First-principles data

monoclinic YSc3AlGaN6 in #5 | PBE0 (remark: doubtful: it includes the strain energy of another functional's geometry) | energy of mixing from YSc4GaN6 and YAl4GaN6 in the C2 structure: 30.34 meV/atom